Simulation summary

Calculations on TiSi₂ (titanium silicide) (space group P6₂22, hexagonal) (C40-type structure, fully relaxed shear deformation in the (0001)[1̄21̄0] system) with r²SCAN (remark: past the first instability in r2SCAN) yield a strain normal to the plane (at 27% shear strain) of -0.3 %, a strain normal to the plane (at 28% shear strain) of -0.2 %, a strain normal to the plane (at 28.9% shear strain) of -0.1 %, a strain normal to the plane (at 29.8% shear strain) of 0.1 % and a strain normal to the plane (at 31.5% shear strain) of 0.5 %.

With r²SCAN, we obtain for AuSn intermetallic (space group P6₃/mmc, hexagonal) (NiAs structure, sheared on the (0001) plane in the [11̄00] direction, all other stresses zero) a strain normal to the plane (at 14% shear strain) of 0.7 % and a strain normal to the plane (at 17.5% shear strain) of 0.8 %.

With r²SCAN, we obtain for TiO₂ (titanium oxide) (space group P4₂/mnm, tetragonal) (rutile structure, shear on the (010) plane in the [001] direction, remaining stresses relaxed to zero) a strain normal to the plane (at 1.4% shear strain) of 0.0 %.

With PBEsol, we obtain for CoFe (space group Pm-3m) (in shear on (112) along [-1-11], other stresses relaxed) a strain normal to the plane (at 1.4% shear strain) of 0.3 %, a strain normal to the plane (at 3.5% shear strain) of 0.7 %, a strain normal to the plane (at 7% shear strain) of 1.4 %, a strain normal to the plane (at 10.5% shear strain) of 2.1 %, a strain normal to the plane (at 14% shear strain) of 2.9 % and a strain normal to the plane (at 17.5% shear strain) of 3.6 %.

Calculations on Si (space group P6₃/mmc, hexagonal) (hexagonal-diamond structure, in shear on (10-10) along [-12-10], other stresses relaxed) with r²SCAN yield a strain normal to the plane (at 21% shear strain) of 1.7 %, a strain normal to the plane (at 24.5% shear strain) of 1.8 %, a strain normal to the plane (at 28% shear strain) of 1.7 % and a strain normal to the plane (at 31.5% shear strain) of 1.4 %.

With r²SCAN, we obtain for ZrN (zirconium nitride) (space group Fm3̄m, cubic) (biaxial tension, εxx = εyy, σzz = 0, z ⊥ (110)) (remark: past the first instability in r2SCAN) a strain normal to the plane (at 22% biaxial strain) of -9.0 %, a strain normal to the plane (at 24% biaxial strain) of -9.4 %, a strain normal to the plane (at 26% biaxial strain) of -9.8 %, a strain normal to the plane (at 28% biaxial strain) of -10.4 % and a strain normal to the plane (at 30% biaxial strain) of -11.3 %.

With r²SCAN, we obtain for RhAl intermetallic (space group Pm3̄m, cubic) (under (110)[11̄1] shear, all other stress components relaxed) a strain normal to the plane (at 21% shear strain) of 3.4 %, a strain normal to the plane (at 24.5% shear strain) of 4.2 %, a strain normal to the plane (at 28% shear strain) of 5.0 % and a strain normal to the plane (at 31.5% shear strain) of 5.7 %.

Calculations on an ordered alloy with selenium at a site fraction x = 1/16 on the germanium sublattice of Ge (space group Fd3̄m, cubic) (Ge₁₅Se (F4̄3m), uncharged cell, pure shear stress on (111) along [112̄], other stresses zero) with r²SCAN yield a strain normal to the plane (at 1.4% shear strain) of 0.0 %, a strain normal to the plane (at 3.5% shear strain) of 0.1 %, a strain normal to the plane (at 7% shear strain) of 0.6 %, a strain normal to the plane (at 10.5% shear strain) of 0.8 %, a strain normal to the plane (at 14% shear strain) of 1.1 % and a strain normal to the plane (at 17.5% shear strain) of 1.2 %.

Calculations on TaAl₃ intermetallic (space group I4/mmm, tetragonal) (D0₂₂ lattice at a fixed pressure of 8 GPa, sheared on the (001) plane along [010], other stress components relaxed, stress and strain referenced to the compressed state) with r²SCAN (remark: past the first instability in r2SCAN) yield a strain normal to the plane (at 24.5% shear strain) of 4.6 %, a strain normal to the plane (at 28% shear strain) of 5.7 % and a strain normal to the plane (at 31.5% shear strain) of 6.9 %.

With r²SCAN, we obtain for NbAl₃ intermetallic (space group I4/mmm, tetragonal) (D0₂₂, equal biaxial tensile strain within the (100) plane, zero stress along the plane normal) (remark: past the first instability in r2SCAN) a strain normal to the plane (at 10% biaxial strain) of -6.4 %, a strain normal to the plane (at 11% biaxial strain) of -7.4 %, a strain normal to the plane (at 12% biaxial strain) of -8.8 % and a strain normal to the plane (at 14% biaxial strain) of -17.8 %.

With r²SCAN, we obtain for WC (tungsten carbide) (space group P6̄m2, hexagonal) (WC-type phase, biaxial tension in (0001), εxx = εyy, σzz = 0, z normal to the plane) a strain normal to the plane (at 0.8% biaxial strain) of -0.3 %, a strain normal to the plane (at 2% biaxial strain) of -0.7 %, a strain normal to the plane (at 4% biaxial strain) of -1.3 %, a strain normal to the plane (at 6% biaxial strain) of -1.8 %, a strain normal to the plane (at 8% biaxial strain) of -2.3 % and a strain normal to the plane (at 10% biaxial strain) of -2.8 %.

Calculations on KTaO₃ (potassium tantalum oxide) (space group Pm3̄m, cubic) (cubic perovskite structure, relaxed shear deformation along [110] on (001)) with r²SCAN (remark: past the first instability in r2SCAN) yield a strain normal to the plane (at 28% shear strain) of 1.1 %, a strain normal to the plane (at 31.5% shear strain) of 1.8 %, a strain normal to the plane (at 35% shear strain) of 2.9 %, a strain normal to the plane (at 38.5% shear strain) of 4.5 %, a strain normal to the plane (at 42% shear strain) of 6.6 % and a strain normal to the plane (at 45.5% shear strain) of 9.1 %.

Calculations on TiAl3 (space group I4/mmm) (D022 structure, in shear on (001) along [110], other stresses relaxed) with r²SCAN yield a strain normal to the plane (at 1.4% shear strain) of 0.0 %, a strain normal to the plane (at 3.5% shear strain) of 0.1 %, a strain normal to the plane (at 7% shear strain) of 0.4 %, a strain normal to the plane (at 10.5% shear strain) of 1.0 %, a strain normal to the plane (at 14% shear strain) of 1.7 % and a strain normal to the plane (at 17.5% shear strain) of 2.5 %.

With r²SCAN, we obtain for TiAl (space group P4/mmm) (L10 structure, in shear on (111) along [1-10], other stresses relaxed) (remark: run without spin, though a magnetic state lies lower at the highest stress) a strain normal to the plane (at 21% shear strain) of 0.9 %, a strain normal to the plane (at 22.8% shear strain) of 1.0 % and a strain normal to the plane (at 24.5% shear strain) of 0.9 %.